r2SCAN+U predicts that monoclinic RbCrReO₆ (C2, #5) has an electron DOS effective mass of 7.5 mₑ, an effective conduction band density of states (300 K) of 5.2e+20 cm⁻³, a separation between the lowest conduction band and the next one of the same spin of 0.67 eV, an energy distance to the bottom of the conduction band of opposite spin of 0.71 eV, a mh of 5.1 mₑ and a density of states effective mass of holes of 10 mₑ.
r2SCAN+rVV10 gives monoclinic Cs₂Hg₂UTe₄ (P2/m, #10) an electron DOS effective mass of 4.0 mₑ, an effective conduction band density of states (300 K) of 2e+20 cm⁻³, a separation between the lowest conduction band and the next one of the same spin of 0.20 eV, an energy distance to the bottom of the conduction band of opposite spin of 0.54 eV, a mh of 1.4 mₑ and a density of states effective mass of holes of 2.6 mₑ.
r2SCAN gives rhombohedral CsMgAsO₄ (R-3, #148) an electron DOS effective mass of 0.45 mₑ, an effective conduction band density of states (300 K) of 7.6e+18 cm⁻³, an energy separation to the next conduction band of 1.18 eV, a mh of 10 mₑ, a density of states effective mass of holes of 18 mₑ and a 300 K effective density of valence-band states NV of 1.9e+21 cm⁻³.
r2SCAN+rVV10 gives cubic (NH₄)₂PtBr₆ (Fm-3m, #225) an electron DOS effective mass of 0.91 mₑ, an effective conduction band density of states (300 K) of 2.2e+19 cm⁻³, an energy separation to the next conduction band of 1.17 eV, a mh of 1.4 mₑ, a density of states effective mass of holes of 5.9 mₑ and a 300 K effective density of valence-band states NV of 3.6e+20 cm⁻³.
r2SCAN+U gives ScWO4 (Cmmm) an electron DOS effective mass of 3.0 mₑ, an effective conduction band density of states (300 K) of 1.3e+20 cm⁻³, a separation between the lowest conduction band and the next one of the same spin of 0.00 eV, a mh of 1.6 mₑ, a density of states effective mass of holes of 9.9 mₑ and a 300 K effective density of valence-band states NV of 7.8e+20 cm⁻³.
r2SCAN gives rhombohedral SrCa₂(PO₄)₂ (R-3m, #166) an electron DOS effective mass of 2.9 mₑ, an effective conduction band density of states (300 K) of 1.3e+20 cm⁻³, an energy separation to the next conduction band of 0.00 eV, a mh of 3.3 mₑ, a density of states effective mass of holes of 6.2 mₑ and a 300 K effective density of valence-band states NV of 3.9e+20 cm⁻³.
r2SCAN+rVV10 predicts that trigonal TlMgNpBr₆ (P-31c, #163) has an electron DOS effective mass of 22 mₑ, an effective conduction band density of states (300 K) of 2.6e+21 cm⁻³, a separation between the lowest conduction band and the next one of the same spin of 0.00 eV, an energy distance to the bottom of the conduction band of opposite spin of 0.84 eV, a mh of 25 mₑ and a density of states effective mass of holes of 14 mₑ.
r2SCAN+rVV10 gives C16H17NSi (P21/m) an electron DOS effective mass of 1.7 mₑ, an effective conduction band density of states (300 K) of 5.5e+19 cm⁻³, an energy separation to the next conduction band of 0.15 eV, a mh of 7.4 mₑ, a density of states effective mass of holes of 6.0 mₑ and a 300 K effective density of valence-band states NV of 3.7e+20 cm⁻³.
r2SCAN+rVV10 predicts that rhombohedral RaSrS₂ (R-3m, #166) has an electron DOS effective mass of 1.1 mₑ, an effective conduction band density of states (300 K) of 2.8e+19 cm⁻³, an energy separation to the next conduction band of 2.87 eV, a mh of 1.1 mₑ, a density of states effective mass of holes of 1.6 mₑ and a 300 K effective density of valence-band states NV of 4.9e+19 cm⁻³.
r2SCAN+rVV10 predicts that monoclinic CaAgScTe₃ (P2₁/m, #11) has an electron DOS effective mass of 0.59 mₑ, an effective conduction band density of states (300 K) of 1.1e+19 cm⁻³, an energy separation to the next conduction band of 0.20 eV, a mh of 0.37 mₑ, a density of states effective mass of holes of 0.57 mₑ and a 300 K effective density of valence-band states NV of 1.1e+19 cm⁻³.
r2SCAN+U gives LiVHP2O7 (P-1) an electron DOS effective mass of 0.56 mₑ, an effective conduction band density of states (300 K) of 1e+19 cm⁻³, a separation between the lowest conduction band and the next one of the same spin of 0.64 eV, a density of states effective mass of holes of 35 mₑ, a 300 K effective density of valence-band states NV of 5.1e+21 cm⁻³ and an E(VB) − E(VB−1) in the spin channel of the valence-band maximum of 0.01 eV.
r2SCAN gives monoclinic tripotassium hydrogen diselenate (K₃HSe₂O₈) (C2/c, #15) an electron DOS effective mass of 0.60 mₑ, an effective conduction band density of states (300 K) of 1.2e+19 cm⁻³, an energy separation to the next conduction band of 0.91 eV, a mh of 5.4 mₑ, a density of states effective mass of holes of 6.9 mₑ and a 300 K effective density of valence-band states NV of 4.6e+20 cm⁻³.